{"compound": "Ru2NbIn", "space_group": "P4/mmm", "method": "r2SCAN", "In 5p orbital occupancy per atom": 2.1, "In 5p-band center vs. E_F (occupied states) [eV]": -4.18}
{"compound": "AuSbO₄", "space_group": "No. 65", "method": "r²SCAN+rVV10", "m_e* [m₀]": 1.30}
{"compound": "C16H14F3N5O", "space_group": "P21", "method": "HSE06", "theoretical direct band gap [eV]": 4.50, "theoretical electronic band gap E_g with SOC included [eV]": 4.47}
{"compound": "BiMg2O4", "space_group": "C2/m", "method": "r2SCAN", "DOS at the Fermi level [per eV per atom]": 0.18}
{"compound": "OsTb₂B₆", "space_group": "No. 55", "method": "r2SCAN", "density of states at the Fermi energy including spin-orbit interaction [per eV per atom]": 0.07}
{"compound": "Sc4CoZn", "space_group": "C2/c", "method": "r2SCAN", "average volume per atom [Å³/atom]": 20}
{"compound": "TiZrCSe", "space_group": "No. 187", "method": "r2SCAN", "Zr 4d orbital occupancy per atom": 3.0, "Zr 4d-band center vs. E_F (occupied states) [eV]": -3.48, "Ti 3d orbital occupancy per atom": 2.8, "Ti 3d-band center vs. E_F (occupied states) [eV]": -2.86, "C 2p orbital occupancy per atom": 3.4, "C 2p-band center vs. E_F (occupied states) [eV]": -3.48}
{"compound": "CuRh₂Y₅", "space_group": "No. 140", "method": "r2SCAN", "average volume per atom [Å³/atom]": 24}
{"compound": "Ga₄InZn₃Ca₂", "space_group": "No. 115", "method": "r2SCAN", "unscreened Drude plasma energy [eV]": 5.43, "minimum unscreened plasma energy over polarizations [eV]": 3.89, "lowest plasmon energy [eV]": 12.82, "−Re(ε)/Im(ε) at a wavelength of 633 nm": 0.03, "solar energy absorption of an opaque layer [%]": 40, "luminous transmittance of a 10 nm thick film [%]": 19}
{"compound": "RuPdF₆", "space_group": "No. 163", "method": "r2SCAN", "C11 [GPa]": 66.5, "C12 [GPa]": 30.7, "C13 [GPa]": 40.0, "C33 [GPa]": 82.2, "C44 [GPa]": 34.3, "C15 [GPa]": -6.0}
{"compound": "LaNiC2", "space_group": "Cc", "method": "r2SCAN", "CIELAB lightness": 71, "CIE a*": -1, "b*": 2, "C*_ab": 2}
{"compound": "CuMn₂V₃P₆O₂₄", "space_group": "No. 1", "method": "r²SCAN+U", "theoretical band gap E_g [eV]": 0.4}
{"compound": "Ba₆AsP₂N", "space_group": "No. 14", "method": "r²SCAN+rVV10", "hole effective mass along [010] [m₀]": 0.87, "hole effective mass along [100] [m₀]": 1.1, "out-of-plane hole effective mass (⊥ ab) [m₀]": 12}
{"compound": "BiPtTi", "space_group": "No. 166", "method": "r²SCAN+rVV10", "density of states at the Fermi energy including spin-orbit interaction [per eV per atom]": 0.60}
{"compound": "C₆H₄CaN₂O₅", "space_group": "No. 14", "method": "r²SCAN+rVV10", "valence-band separation E_v1 − E_v2 [eV]": 0.00}
{"compound": "Mo₉K₂S₁₁", "space_group": "No. 167", "method": "r2SCAN", "K_0 [GPa]": 52}